Calculated properties

Crystal, Space group, Method, Work function [eV]
GaHg2Mg5 (211) surface, #140, r2SCAN meta-GGA, 3.57